compound	space group	system	functional	remark	result
CaPdSi₂Ge	No. 107	-	DFT (r2SCAN)	-	atomic volume 18 Å³/atom
Nb₂Mo₂CN₃	No. 156	uniaxially strained by -1.2% along [0001]	r²SCAN+rVV10	-	calculated bandgap energy 0.0 eV
SnGeS2Se2	Cm	+1% biaxial strain in the (100) plane	HSE06+D3	-	calculated minimum direct band gap 1.362 eV; harmonic mean of the directional hole effective masses 0.560 m_0; E(ε) − E(0) 2.273 meV atom⁻¹; avg. in-plane stress (+ = tension) 1.555 GPa
MnIr₂Zn	No. 123	-	MACE-MPA-0 (machine-learned potential)	not the ground state	atomic volume 14 Å³/atom